{"compound": "InGaAl4Sb4As2", "space_group": "Cm", "method": "HSE06 hybrid DFT", "calculated band gap [eV]": 0.80}
{"compound": "CrMoP2", "space_group": "P-6m2", "system": "P-6m2 chemical order, 19% hetero-pairs", "method": "r2SCAN meta-GGA", "density of states within about 0.4 eV of the Fermi level [states/eV per atom]": 0.493, "energy relative to the P-6m2 order with 12% unlike pairs [meV/atom]": -0.785}
{"compound": "Ba2CuO2F2", "space_group": "I4/mmm", "method": "r2SCAN meta-GGA", "volume [Å³ per atom]": 16.0}
{"compound": "RuNiSi", "space_group": "P4/nmm", "method": "AM05+SOC", "density of states within about 0.2 eV of the Fermi level [states/eV per atom]": 1.126, "largest spin moment on one atom [μB]": 0.572, "largest orbital moment on one atom, in size [μB]": 0.036}